formula	space group	case	method	remark	result
a-InGaZnO (In:Ga:Zn = 3:1:2)	-	O atom (bonded to 2 In and 2 Zn; 2.68 Å from the defect) at an O vacancy with one H 3.3 Å away (charge -1; as H on metal; the missing O was bonded to 3 In and 1 Zn; the metals nearest to the vacant site are In at 1.7 Å, In at 2.1 Å, In at 2.5 Å, In at 2.7 Å and Zn at 3.7 Å)	HSE06 on r²SCAN geometries	such values missed their lab check; a learned potential made the glass; it may ionize in a larger cell; metals trap two of the electrons, and in HSE06 such forms are almost never as stable as charge +1	quadrupole coupling C_Q of ¹⁷O -3.35 MHz
β-gallium sesquioxide	-	Ca substitutional on Ga, charge 0, spin 1/2, on the Ga site with 6 O at a mean 2.00 Å, about C1 symmetry, nucleus: Ga with 4 O at 1.81 to 1.91 Å, 1.91 Å from the atom with the most spin	PBEsol on HSE06 geometries	the isotropic part lacks core polarization	isotropic ⁶⁹Ga hyperfine coupling a -54.3 MHz; axial ⁶⁹Ga hyperfine coupling b (A∥ = a + 2b) 1.56 MHz
otherwise H-covered Ge(110)	-	band of the Ge-H stretch of GeH bonded to three Ge (one mode per cell) beside the reacting site before the step SiH3CH3(g) → SiH2CH3* + H* (at two bonded surface atoms (bare Ge and bare Ge)), 1.4 nm² cell	r²SCAN+rVV10	-	harmonic wavenumber 2020 cm-1; anharmonic wavenumber (Morse estimate) 1939 cm-1; harmonic wavenumber with D in place of H 1438 cm-1
bare amorphous InGaZnO4	-	etch step (*Br)(*O)2ZnBr → the surface without it + ZnBr2(g) (ZnBr2 leaving; once the site has reacted with 2 HBr), at the Zn that starts bonded to O at 1.92, O at 2.03, Br at 2.33 and Br at 2.63 Å, whose 1.92 Å bond breaks, whose 2.03 Å bond breaks, 1.16 nm² cell	r²SCAN+rVV10	one patch of a glass that a learned potential made	highest occupied level of the slab (before the step, relative to vacuum) -6.99 eV; lowest unoccupied level of the slab (before the step, relative to vacuum) -5.20 eV
a-InGaZnO (In:Ga:Zn = 4:1:1)	-	O atom (bonded to 3 In and 1 Zn; 3.38 Å from the defect) at interstitial H (charge -1; as a hydroxyl; nearest metals In at 2.6 Å, In at 2.7 Å, In at 2.7 Å, In at 2.7 Å and In at 2.7 Å)	r2SCAN	such values missed their lab check; a learned potential made the glass; the structure isn't a minimum in HSE06; it may ionize in a larger cell; metals trap two of the electrons, and in HSE06 such forms are almost never as stable as charge +1	quadrupole coupling C_Q of ¹⁷O -3.45 MHz; field-gradient asymmetry η 0.66
cubic Y2O3	Ia-3	interstitial H next to interstitial H, charge +1, spin 1/2, about C1 symmetry, nucleus: Y with 6 O at 2.28 to 2.30 Å and 1 H at 2.44 Å, 2.44 Å from the atom with the most spin	r²SCAN on HSE06 geometries	this charge is never the stable one; the isotropic part lacks core polarization	isotropic ⁸⁹Y hyperfine coupling a 8.80 MHz; axial ⁸⁹Y hyperfine coupling b (A∥ = a + 2b) -0.21 MHz
VN	P-6m2	Os on V's site, rich limits set by the pure elements or spontaneous vacancies, ignoring other compounds	PBEsol on r²SCAN geometries	not checked against measurements	solution energy (V-rich, Os from bulk Os) 3.68 eV; solution energy (N-rich, Os from bulk Os) 0.92 eV
monoclinic hafnium(IV) oxide	P2_1/c	interstitial Fe, in its lowest form at each charge	HSE06	the supercell may bias an open shell's anisotropy; not checked against measurements	change in formation energy at a hydrostatic volume change of -1.5% (charge +1, Fermi level at the valence band top) 123 meV; change in formation energy at a hydrostatic volume change of +1.5% (charge +1, Fermi level at the valence band top) -134 meV; change in formation energy at -2% biaxial strain in the (001) plane (charge +1, Fermi level at the valence band top) 218 meV; change in formation energy at +2% biaxial strain in the (001) plane (charge +1, Fermi level at the valence band top) -228 meV; change in formation energy at -1% strain under uniaxial stress along [100] (charge +1, Fermi level at the valence band top) 29 meV; change in formation energy at +1% strain under uniaxial stress along [100] (charge +1, Fermi level at the valence band top) -33 meV
germanium-silicon bond oxidation by an aqueous etchant of H2O2 plus HCl in the Ge(SiH3)2(OH)-SiH3 cluster used to model SiGe	-	3 further explicit waters, etchant at 1 mol/L, its parts already together, multistep oxidation	r²SCAN-D4/SMD//B3LYP-D4	this method missed its lab check; ωB97M-V's barriers for Ge and SiGe are far above those from measured etch rates	Gibbs energy barrier at 25 °C (largest rise from the reactants or any minimum reached first) 68.8 kJ/mol; log10 of the Eyring rate per bond in s⁻¹ (25 °C, 1 mol/L of preassociated etchant) 0.7
orthorhombic NiSi (nickel monosilicide)	Pnma	Ru randomly substituted for Ni, 12.0 per 100 lattice sites, or 24% of the Ni sites, atoms at rest, averaged over directions	LDA + Kubo-Greenwood on PBEsol geometries	a cell changed shape, which a film might not allow	residual resistivity 171 μΩ cm; residual resistivity per defect concentration 14 μΩ cm per % of sites
α-Al2O3	R-3c	Ga on Al's site next to Zn on Al's site, charge 0, spin 1/2, about C1 symmetry, nucleus: Al with 6 O at 1.85 to 1.96 Å, 1.92 Å from the atom with the most spin	r²SCAN on HSE06 geometries	HSE06, which gave the structure, may spread the hole too far	quadrupole coupling eQVzz/h of ²⁷Al 2.79 MHz; net spin on the atom (in its Voronoi cell) -0.004 electrons
gaseous Mo(NH2NH)I3	-	-	ωB97X-D3(BJ)	-	dipole moment 6.05 D